Simulation summary

| compound | symmetry | case | theory | remark | result |
|---|---|---|---|---|---|
| NiAs-type chromium monotelluride(101̄0) surface | - | 3.5 Å thick layer | LDA | - | near-Fermi-level density of states (DOS, window half-width ≈ 0.2 eV) 0.347 states/eV per atom; spin polarization near the Fermi level 79.12 %; maximum local spin moment 4.258 μ_B |
| AgAl5 | C2/m | (100) surface, 7.1 Å film | PBE | doubtful | near-Fermi-level density of states (DOS, window half-width ≈ 0.2 eV) 0.499 states/eV per atom |
| PdTiZn₂ | P4/mmm | - | WC | - | near-Fermi-level density of states (DOS, window half-width ≈ 0.2 eV) 0.804 states/eV per atom; mean carrier speed at the Fermi energy 3.430 10⁵ m/s |
| NiPtSi₂(100) surface | Pmn2₁ | 7.0 Å thick layer | PBE | - | near-Fermi-level density of states (DOS, window half-width ≈ 0.2 eV) 0.436 states/eV per atom |
| L11 CuNi(101̄0) surface | - | 4.3 Å thick layer | PBEsol | - | near-Fermi-level density of states (DOS, window half-width ≈ 0.2 eV) 1.166 states/eV per atom; spin polarization near the Fermi level -61.69 %; maximum local spin moment 0.614 μ_B |
| 1T-titanium diselenide | P3̄m1 | freestanding sheet, number of layers: 2 | WC | - | near-Fermi-level density of states (DOS, window half-width ≈ 0.2 eV) 0.289 states/eV per atom |
| C₃GeSi₄ | Cm | - | r2SCAN | - | near-Fermi-level density of states (DOS, window half-width ≈ 0.2 eV) 0.120 states/eV per atom |
| tetrataenite (FeNi) | - | (110)-oriented surface, 8.7 Å thick layer | PBEsol | - | near-Fermi-level density of states (DOS, window half-width ≈ 0.2 eV) 0.869 states/eV per atom; spin polarization near the Fermi level -56.60 %; maximum local spin moment 2.894 μ_B |
| TiNiSi4 | R-3m | (11-20) surface, 5.5 Å film | PBEsol | - | near-Fermi-level density of states (DOS, window half-width ≈ 0.2 eV) 0.591 states/eV per atom |
| MoS₄Ta | C2/m | freestanding sheet, number of layers: 2 | r2SCAN+D3(BJ) | - | near-Fermi-level density of states (DOS, window half-width ≈ 0.2 eV) 0.400 states/eV per atom |
| bcc indium(110) surface | - | 13.5 Å thick layer | PBE | doubtful | near-Fermi-level density of states (DOS, window half-width ≈ 0.2 eV) 0.532 states/eV per atom |
| C₃Hf₄N₂Nb | Imm2 | - | PBEsol | - | near-Fermi-level density of states (DOS, window half-width ≈ 0.2 eV) 0.258 states/eV per atom; shear modulus (VRH average) 199.1 GPa; VRH Young's modulus 481.9 GPa; Poisson's ratio (Voigt–Reuss–Hill average) 0.210; polycrystalline longitudinal sound velocity 6.608 km/s; transverse acoustic velocity vT in polycrystalline form 4.002 km/s |
| Se₄SnZr | P2/m | - | LDA | - | near-Fermi-level density of states (DOS, window half-width ≈ 0.2 eV) 0.265 states/eV per atom; shear modulus (VRH average) 17.80 GPa; VRH Young's modulus 46.21 GPa |
| ordered Hf₀.₅Ti₀.₅N | Pmmn | - | PBE | - | near-Fermi-level density of states (DOS, window half-width ≈ 0.2 eV) 0.378 states/eV per atom; shear modulus (VRH average) 161.6 GPa; VRH Young's modulus 400.4 GPa; Poisson's ratio (Voigt–Reuss–Hill average) 0.239; polycrystalline longitudinal sound velocity 6.935 km/s; transverse acoustic velocity vT in polycrystalline form 4.062 km/s |
| As₂CaCo₂ | - | (101) surface slab, approximately 11 Å thick, indexed in the ordered unit cell, with Ge on the outermost As sites | PBE | - | near-Fermi-level density of states (DOS, window half-width ≈ 0.2 eV) 1.051 states/eV per atom |
| cobalt(II) telluride (CoTe) | P6₃/mmc | (101̄0)-oriented surface, 10.0 Å thick layer | PBEsol | - | near-Fermi-level density of states (DOS, window half-width ≈ 0.2 eV) 0.888 states/eV per atom |
| W5Mo2 | Fmmm | - | PBEsol | - | near-Fermi-level density of states (DOS, window half-width ≈ 0.2 eV) 0.530 states/eV per atom |
| CaGe₂MgSi₂(112̄0) surface | R3m | 7.7 Å thick layer | r2SCAN | doubtful | near-Fermi-level density of states (DOS, window half-width ≈ 0.2 eV) 0.137 states/eV per atom |
| CoCuIrNi(110) surface | Pmm2 | 6.4 Å thick layer | PBE | - | near-Fermi-level density of states (DOS, window half-width ≈ 0.2 eV) 1.348 states/eV per atom; maximum local spin moment 1.948 μ_B |
| zirconium (Zr) | Fm3̄m | (001)-oriented surface, 8.9 Å thick layer | MS2 | - | near-Fermi-level density of states (DOS, window half-width ≈ 0.2 eV) 1.946 states/eV per atom |
| fcc gold(110) surface | - | 10.1 Å thick layer | PBEsol+D3(BJ) | - | near-Fermi-level density of states (DOS, window half-width ≈ 0.2 eV) 0.234 states/eV per atom |
| rock-salt TiN | Fm-3m | (110) surface, 10.4 Å film | LDA | - | near-Fermi-level density of states (DOS, window half-width ≈ 0.2 eV) 0.456 states/eV per atom |
| vanadium phosphide (VP) | - | (101̄0) surface slab, approximately 8 Å thick | PBEsol | - | near-Fermi-level density of states (DOS, window half-width ≈ 0.2 eV) 0.907 states/eV per atom |
| ordered W₀.₆Mo₀.₄(010) surface | Fmmm | 9.0 Å thick layer | PBEsol | - | near-Fermi-level density of states (DOS, window half-width ≈ 0.2 eV) 0.852 states/eV per atom |